| crystal | space group | system | functional | remark | result |
|---|---|---|---|---|---|
| HfZrC2 | R-3m | (11-20) surface, 8.2 Å film | DFT (PBE) | - | density of states within about 0.2 eV of the Fermi level 0.397 states/eV per atom |
| ScSe (scandium monoselenide) | - | (110)-oriented slab, about 12 Å thick, with Te for the outermost Se | DFT (PBEsol) | - | density of states within about 0.2 eV of the Fermi level 0.589 states/eV per atom |
| B2 GaCo (110) | Pm-3m, cubic | 16.3 Å film | DFT (PBEsol) | - | density of states within about 0.2 eV of the Fermi level 0.616 states/eV per atom |
| η2-AlCu (100) | C2/m, monoclinic | 6.0 Å film | DFT (PBE) | doubtful | density of states within about 0.2 eV of the Fermi level 0.355 states/eV per atom |
| HfTa3 | Cmmm, orthorhombic | - | DFT-LDA | - | density of states within about 0.2 eV of the Fermi level 1.481 states/eV per atom |
| Sn2SiC (11-20) | R3m, rhombohedral | 7.7 Å film | r2SCAN meta-GGA | - | density of states within about 0.2 eV of the Fermi level 0.321 states/eV per atom |
| Mg3NiC4 (010) | Immm, orthorhombic | 10.8 Å film | r2SCAN meta-GGA | - | density of states within about 0.2 eV of the Fermi level 0.290 states/eV per atom |
| YCu2Ge2 (100) | I4/mmm, tetragonal | 8.0 Å film | DFT-LDA | - | density of states within about 0.2 eV of the Fermi level 0.510 states/eV per atom |
| RhCo2 | - | (001)-oriented slab, about 12 Å thick ({110} on the underlying cubic axes) | DFT (PBEsol) | - | density of states within about 0.2 eV of the Fermi level 1.486 states/eV per atom; spin polarisation near the Fermi level -33.29 %; largest spin moment on one atom 1.768 μB |
| VW2Si6 | Immm, orthorhombic | - | DFT (PBE) | - | density of states within about 0.2 eV of the Fermi level 0.299 states/eV per atom |
| TiWO4 (100) | I-4m2, tetragonal | 5.8 Å film | r2SCAN meta-GGA | - | density of states within about 0.2 eV of the Fermi level 0.464 states/eV per atom |
| Mn3Ge (111) | Pm-3m, cubic | 10.4 Å film | revPBE | - | density of states within about 0.2 eV of the Fermi level 1.152 states/eV per atom; spin polarisation near the Fermi level 9.55 %; largest spin moment on one atom 2.174 μB |